Calculated properties

With HSE06, we obtain for Sc$_3$GaO$_6$ (R$\bar{3}$) an electronic contribution to the dielectric constant of 3.88, a refractive index of 1.97, an optical birefringence of 0.015, a sub-bandgap reflectance of 0.107 and an electronic contribution to the polarizability of 13.3 Å³ per formula unit.